Formula  Theory  log₁₀ of the forward rate constant k$_f$ (s⁻¹) at 200 °C  log₁₀ of the forward rate constant k$_f$ (s⁻¹) at 300 °C  log₁₀ of the forward rate constant k$_f$ (s⁻¹) at 400 °C  Common logarithm of the rate constant of the back reaction in s⁻¹ per site, at 300 °C and unit coverages
dissociation of adsorbed CH$_2$C(O)CHC(CH$_2$)O into adsorbed CH$_2$C(O)CHC(CH)O and H on Rh(100)  harmonic transition-state theory on RPBE//rev-vdW-DF2  6.3  7.5  8.4  8.1